{"formula": "bare θ-TaN(0001), ending in Ta", "case": "surface Ta atom (bonded to 3 N, and to Mo and Cl of the adsorbate; level with the adsorbate-free surface's top heavy atom) beside reacted MoO2Cl2 (split into ClMo (on Ta), 2 × O (on Ta) and Cl (on Ta)), surface concentration Γ = 1.12 nm⁻²", "xc": "r2SCAN on r2SCAN+rVV10 geometries", "remark": "the surface is metastable, as it has a lower form; other products may be lower", "net Bader charge of the tantalum atom in the ground state [e]": 1.01, "atoms-in-molecules (AIM) charge on Ta with the core vacancy present and its charge counted [e]": 0.40}
{"formula": "RuSi", "sg": "Pm-3m", "case": "Ta migration by the vacancy mechanism, on Ru's site, paired with a vacancy of Ru", "xc": "r2SCAN", "Bader charge of Ta in the lowest-energy configuration [e]": 0.79, "magnetic moment of Ta in the lowest-energy state [Bohr magnetons]": 0, "relaxation volume Ω_rel of the lowest-energy state [Å3]": 0.3, "closest Ta-Si contact in the lowest-energy structure [Å]": 2.55, "closest Ta-Ru contact in the lowest-energy structure [Å]": 2.95}